Computed values

r²SCAN+rVV10 run on clean Ir(111), band of the antisymmetric deformation of CH3 bonded to N (the lower in wavenumber of 2 such; 2 modes per cell) at the reacting site before the step SiMe3* → SiMe2* + Me* (earlier: SiMe3(NMe2) dissociates at its bond to NMe2), A_cell = 1.0 nm² (remark: not checked against measurements) finished: infrared intensity (per cell, field normal to the surface) = 0.5 km/mol